We ran ωB97M-V//ωB97X-D3(BJ) on the process RuOI(g) + e⁻ → RuO(g) + I⁺(g) + 2e⁻ (remark: not checked against measurements; includes a large, rough spin-orbit shift; a ground state's spin is unsure) and found that its thermodynamic threshold energy at 0 K is 12.78 eV. When the gas-phase dissociative electron attachment e⁻ + ClO3F → ClO2F⁻ (much stretched) + O is calculated with B2GP-PLYP-D3(BJ)//ωB97X-D3(BJ) (remark: not checked against measurements), the thermodynamic threshold energy at 0 K is -0.43 eV. When dissociative electron attachment to gas-phase RhF2 yielding RhF⁻ + F is calculated with CCSD(T)//ωB97X-D3(BJ) (remark: not checked against measurements; a ground state's spin is unsure), the thermodynamic threshold energy at 0 K is 3.14 eV. We ran PBE0-D3(BJ)//ωB97X-D3(BJ) on the gas-phase electron-impact dissociative ionization e + Y(SiH3)Cl2 → Y(SiH3)Cl⁺ + Cl + 2e (remark: not checked against measurements) and found that its thermodynamic threshold energy at 0 K is 11.62 eV. We ran CCSD(T)//ωB97X-D3(BJ) on the gas-phase dissociative ionization e⁻ + AlMe(AsH3) → AlMe + AsH3⁺ + 2 e⁻ (remark: not checked against measurements) and found that its thermodynamic threshold energy at 0 K is 9.75 eV. When the gas-phase dissociative ionization e⁻ + Nb(O)Me3 → NbMe3⁺ + O + 2 e⁻ is calculated with CCSD(T)//ωB97X-D3(BJ) (remark: not checked against measurements; some of this molecule's thresholds have a large triples correction), the thermodynamic threshold energy at 0 K is 14.69 eV. We ran CCSD(T)//ωB97X-D3(BJ) on the gas-phase dissociative electron attachment e⁻ + GaMe2I → GaMe2⁻ + I (remark: not checked against measurements) and found that its thermodynamic threshold energy at 0 K is 2.37 eV. We ran ωB97M-V//ωB97X-D3(BJ) on dissociative electron attachment to gas-phase SiH2(CO) yielding H⁻ and SiH(CO) (remark: not checked against measurements) and found that its thermodynamic threshold energy at 0 K is 2.20 eV. We ran PBE0-D3(BJ)//ωB97X-D3(BJ) on the gas-phase ion-pair formation e⁻ + ZrCpMe3 → ZrCpMe2⁺ + CH3⁻ + e⁻ (remark: not checked against measurements) and found that its thermodynamic threshold energy at 0 K is 8.92 eV. We ran r2SCAN-D4//ωB97X-D3(BJ) on ion-pair production in the gas phase (e + InClBr → InBr⁺ + Cl⁻ + e) (remark: not checked against measurements) and found that its thermodynamic threshold energy at 0 K is 7.69 eV. We ran r2SCAN-D4//ωB97X-D3(BJ) on the gas-phase dissociative ionization e⁻ + Mo(NMe2)2 → Mo(NMe2) + NMe2⁺ + 2 e⁻ (remark: not checked against measurements; a ground state's spin is unsure; the ion is taken intact, though it has a lower isomer) and found that its thermodynamic threshold energy at 0 K is 11.63 eV. When dissociative electron attachment to gas-phase GaFCl2 yielding Cl⁻ and GaFCl is calculated with r2SCAN-D4//ωB97X-D3(BJ) (remark: not checked against measurements), the thermodynamic threshold energy at 0 K is 0.50 eV. We ran r2SCAN-D4//ωB97X-D3(BJ) on the gas-phase ion-pair formation e⁻ + AlCpMe2 → AlMe2⁺ + Cp⁻ + e⁻ (remark: not checked against measurements) and found that its thermodynamic threshold energy at 0 K is 7.80 eV. We ran PBE0-D3(BJ)//ωB97X-D3(BJ) on the gas-phase dissociative ionization e⁻ + ScCp2 → ScCp⁺ + Cp + 2 e⁻ (remark: not checked against measurements) and found that its thermodynamic threshold energy at 0 K is 9.86 eV. We ran r2SCAN-D4//ωB97X-D3(BJ) on loss of neutral PF3 on electron ionization of gas-phase Ni(PF3) to leave Ni⁺ and 2 free electrons (remark: not checked against measurements) and found that its thermodynamic threshold energy at 0 K is 9.92 eV. We ran ωB97M-V//ωB97X-D3(BJ) on the gas-phase DEA pathway of Ir(SiH3)(CO)3 with Ir(SiH3)(CO)2⁻ as the ionic fragment and CO as the neutral fragment (remark: not checked against measurements) and found that its thermodynamic threshold energy at 0 K is -0.10 eV.